Simulation summary

Within PBEsol, a neutral V_In center (site 1 of 7) in trigonal In7GaP5As3 in P3m1 (48-atom cell, from the pure elements) is found to have a formation energy E_f of 3.68 eV.
A neutral B_i center in tetragonal Ti2Ni9Sb in P4/mmm (48-atom cell, from the pure elements) was studied in PET-OMat-S (machine-learned potential), where its formation energy E_f equals 0.20 eV.